| Formula | Case | Method | Remark | A_iso(¹³C) [MHz] | Dipolar part of the ¹³C hyperfine interaction, (A∥ − A_iso)/2 [MHz] |
|---|---|---|---|---|---|
| 4H-SiC | chlorine-nitrogen pair (Cl_C–N_i), 4H polytype, charge -1, spin 1/2, on the hexagonal site of C, about Cs symmetry, nucleus: C with 4 Si at 1.86 to 1.90 Å, 2.91 Å from the atom with the most spin, mean of 2 alike | r²SCAN on HSE06 geometries | in a test radical the isotropic part was over 25% off the all-electron value | 23.1 | 1.68 |